Calculated properties

Calculations on a neutral vanadium antisite on the Sr site in Ni2 O8 Sr1 V2 in R-3 (periodic cell with 52 atoms) with GGA-PBEsol yield a net spin magnetisation per cell of 3 μB and a largest on-site spin moment of 1.606 μB.